{"formula": "RbAgBiBr₆", "sg": "C2", "xc": "r2SCAN+rVV10", "Rb 4p PDOS per atom integrated over occupied states": 6.0, "normalized first moment of the occupied Rb 4p projected density of states about the VBM [eV]": -9.47, "Ag 4d PDOS per atom integrated over occupied states": 9.6, "normalized first moment of the occupied Ag 4d projected density of states about the VBM [eV]": -3.24, "Bi 6s PDOS per atom integrated over occupied states": 2.0, "normalized first moment of the occupied Bi 6s projected density of states about the VBM [eV]": -9.44}
{"formula": "Sc₄Zr₂In₃N₃", "sg": "C2/c", "xc": "r²SCAN", "In 5p PDOS per atom integrated over occupied states": 2.3, "occupied In 5p band center relative to the Fermi level [eV]": -2.26, "N 2p PDOS per atom integrated over occupied states": 4.1, "occupied N 2p band center relative to the Fermi level [eV]": -4.43}
{"formula": "Na₃Sc₃SnO₈", "sg": "R-3m", "xc": "r²SCAN", "Sc 3d PDOS per atom integrated over occupied states": 1.2, "normalized first moment of the occupied Sc 3d projected density of states about the VBM [eV]": -1.98, "Sn 5s PDOS per atom integrated over occupied states": 0.6, "normalized first moment of the occupied Sn 5s projected density of states about the VBM [eV]": -5.42, "Sn 5p PDOS per atom integrated over occupied states": 0.9, "normalized first moment of the occupied Sn 5p projected density of states about the VBM [eV]": -3.15}
{"formula": "Nb₃Pt₄Al₂", "sg": "C2/m", "xc": "r²SCAN", "Nb 4d PDOS per atom integrated over occupied states": 4.3, "occupied Nb 4d band center relative to the Fermi level [eV]": -2.88, "Pt 5d PDOS per atom integrated over occupied states": 8.9, "occupied Pt 5d band center relative to the Fermi level [eV]": -4.24, "Al 3p PDOS per atom integrated over occupied states": 2.3, "occupied Al 3p band center relative to the Fermi level [eV]": -4.06}
{"formula": "V7O13", "sg": "P1", "xc": "r2SCAN+U", "V 3d PDOS per atom integrated over occupied states": 3.0, "normalized first moment of the occupied V 3d projected density of states about the VBM [eV]": -3.71, "O 2p PDOS per atom integrated over occupied states": 4.9, "normalized first moment of the occupied O 2p projected density of states about the VBM [eV]": -4.72}
{"formula": "Sr₂(PO₄)I", "sg": "P2₁/c", "xc": "r²SCAN", "P 3p PDOS per atom integrated over occupied states": 1.0, "normalized first moment of the occupied P 3p projected density of states about the VBM [eV]": -5.12, "O 2p PDOS per atom integrated over occupied states": 5.1, "normalized first moment of the occupied O 2p projected density of states about the VBM [eV]": -2.81, "I 5p PDOS per atom integrated over occupied states": 5.7, "normalized first moment of the occupied I 5p projected density of states about the VBM [eV]": -0.75}
{"formula": "Y₃ZrCu₄", "sg": "P4/mmm", "xc": "r²SCAN", "Y 4d PDOS per atom integrated over occupied states": 2.3, "occupied Y 4d band center relative to the Fermi level [eV]": -2.01, "Zr 4d PDOS per atom integrated over occupied states": 3.2, "occupied Zr 4d band center relative to the Fermi level [eV]": -2.06, "Cu 3d PDOS per atom integrated over occupied states": 9.7, "occupied Cu 3d band center relative to the Fermi level [eV]": -3.26}
{"formula": "SrIn₄", "sg": "Cmcm", "xc": "r²SCAN", "In 5s PDOS per atom integrated over occupied states": 1.3, "occupied In 5s band center relative to the Fermi level [eV]": -5.01, "In 5p PDOS per atom integrated over occupied states": 2.1, "occupied In 5p band center relative to the Fermi level [eV]": -2.53}
{"formula": "Ca₁₂Rh₅", "sg": "I4/m", "xc": "r²SCAN", "Rh 4d PDOS per atom integrated over occupied states": 9.1, "occupied Rh 4d band center relative to the Fermi level [eV]": -1.62}
{"formula": "2H-LiNbS₂", "xc": "r²SCAN", "Nb 4d PDOS per atom integrated over occupied states": 4.2, "normalized first moment of the occupied Nb 4d projected density of states about the VBM [eV]": -3.61, "S 3p PDOS per atom integrated over occupied states": 4.7, "normalized first moment of the occupied S 3p projected density of states about the VBM [eV]": -4.63}
{"formula": "MgNi2", "sg": "P63/mmc", "xc": "r²SCAN", "Ni 3d PDOS per atom integrated over occupied states": 8.9, "occupied Ni 3d band center relative to the Fermi level [eV]": -2.02}
{"formula": "NpNiSi₃", "sg": "I4mm", "xc": "r²SCAN", "Np 6d PDOS per atom integrated over occupied states": 2.7, "occupied Np 6d band center relative to the Fermi level [eV]": -4.19, "Np 5f PDOS per atom integrated over occupied states": 4.2, "occupied Np 5f band center relative to the Fermi level [eV]": -1.09, "Ni 3d PDOS per atom integrated over occupied states": 8.9, "occupied Ni 3d band center relative to the Fermi level [eV]": -3.16}
{"formula": "Sc₃Pd₄", "sg": "R-3", "xc": "r²SCAN", "Sc 3d PDOS per atom integrated over occupied states": 1.7, "occupied Sc 3d band center relative to the Fermi level [eV]": -2.58, "Pd 4d PDOS per atom integrated over occupied states": 9.3, "occupied Pd 4d band center relative to the Fermi level [eV]": -3.58}
{"formula": "Gd₅Si₄", "sg": "Pnma", "xc": "r²SCAN", "Gd 5d PDOS per atom integrated over occupied states": 2.2, "occupied Gd 5d band center relative to the Fermi level [eV]": -1.99, "Gd 4f PDOS per atom integrated over occupied states": 7.0, "occupied Gd 4f band center relative to the Fermi level [eV]": -5.19, "Si 3p PDOS per atom integrated over occupied states": 3.0, "occupied Si 3p band center relative to the Fermi level [eV]": -2.23}
{"formula": "La₂Ni₄Sn₃Ge", "sg": "P-4m2", "xc": "r²SCAN", "Sn 5s PDOS per atom integrated over occupied states": 1.4, "occupied Sn 5s band center relative to the Fermi level [eV]": -7.71, "Sn 5p PDOS per atom integrated over occupied states": 2.9, "occupied Sn 5p band center relative to the Fermi level [eV]": -2.81, "Ge 4s PDOS per atom integrated over occupied states": 1.5, "occupied Ge 4s band center relative to the Fermi level [eV]": -8.65}
{"formula": "La₂IrGa₂", "sg": "C2/m", "xc": "r²SCAN", "Ga 4s PDOS per atom integrated over occupied states": 1.2, "occupied Ga 4s band center relative to the Fermi level [eV]": -6.31, "Ga 4p PDOS per atom integrated over occupied states": 2.1, "occupied Ga 4p band center relative to the Fermi level [eV]": -2.06}
{"formula": "LaCu₄Si₃", "sg": "P4/mmm", "xc": "r²SCAN", "Si 3p PDOS per atom integrated over occupied states": 3.2, "occupied Si 3p band center relative to the Fermi level [eV]": -3.29}
{"formula": "Ti₂Fe₂RhPtGa₂", "sg": "P-4m2", "xc": "r²SCAN", "Ti 3d PDOS per atom integrated over occupied states": 2.8, "occupied Ti 3d band center relative to the Fermi level [eV]": -2.41, "Fe 3d PDOS per atom integrated over occupied states": 6.9, "occupied Fe 3d band center relative to the Fermi level [eV]": -1.70, "Rh 4d PDOS per atom integrated over occupied states": 8.3, "occupied Rh 4d band center relative to the Fermi level [eV]": -3.36}
{"formula": "RuBrCl₂", "sg": "Ama2", "xc": "r2SCAN+rVV10", "Ru 4d PDOS per atom integrated over occupied states": 6.7, "occupied Ru 4d band center relative to the Fermi level [eV]": -2.54, "Br 4p PDOS per atom integrated over occupied states": 5.1, "occupied Br 4p band center relative to the Fermi level [eV]": -3.24, "Cl 3p PDOS per atom integrated over occupied states": 5.3, "occupied Cl 3p band center relative to the Fermi level [eV]": -3.83}
{"formula": "KLa(SO₄)₂·H₂O", "sg": "P3₂21", "xc": "r²SCAN", "K 3p PDOS per atom integrated over occupied states": 6.0, "normalized first moment of the occupied K 3p projected density of states about the VBM [eV]": -10.24, "La 5d PDOS per atom integrated over occupied states": 1.0, "normalized first moment of the occupied La 5d projected density of states about the VBM [eV]": -3.68, "La 4f PDOS per atom integrated over occupied states": 0.2, "normalized first moment of the occupied La 4f projected density of states about the VBM [eV]": -2.20}
{"formula": "CeNi₂Ge₂", "sg": "I4/mmm", "xc": "r²SCAN", "Ce 5d PDOS per atom integrated over occupied states": 2.4, "occupied Ce 5d band center relative to the Fermi level [eV]": -2.70, "Ce 4f PDOS per atom integrated over occupied states": 1.1, "occupied Ce 4f band center relative to the Fermi level [eV]": -0.52, "Ni 3d PDOS per atom integrated over occupied states": 8.9, "occupied Ni 3d band center relative to the Fermi level [eV]": -1.96}
{"formula": "MgPtIn", "sg": "P-62m", "xc": "r²SCAN", "Pt 5d PDOS per atom integrated over occupied states": 9.2, "occupied Pt 5d band center relative to the Fermi level [eV]": -3.29, "In 5s PDOS per atom integrated over occupied states": 1.3, "occupied In 5s band center relative to the Fermi level [eV]": -5.95, "In 5p PDOS per atom integrated over occupied states": 2.5, "occupied In 5p band center relative to the Fermi level [eV]": -3.43}
{"formula": "Na3Fe(BO3)(PO4)", "sg": "P21/m", "xc": "r2SCAN+U", "Fe 3d PDOS per atom integrated over occupied states": 5.6, "normalized first moment of the occupied Fe 3d projected density of states about the VBM [eV]": -6.14, "B 2p PDOS per atom integrated over occupied states": 1.1, "normalized first moment of the occupied B 2p projected density of states about the VBM [eV]": -3.93, "P 3p PDOS per atom integrated over occupied states": 1.1, "normalized first moment of the occupied P 3p projected density of states about the VBM [eV]": -5.95}
{"formula": "ScCoSn", "sg": "P-62m", "xc": "r²SCAN", "Sc 3d PDOS per atom integrated over occupied states": 2.0, "occupied Sc 3d band center relative to the Fermi level [eV]": -1.83, "Co 3d PDOS per atom integrated over occupied states": 7.9, "occupied Co 3d band center relative to the Fermi level [eV]": -1.66, "Sn 5s PDOS per atom integrated over occupied states": 1.4, "occupied Sn 5s band center relative to the Fermi level [eV]": -7.96}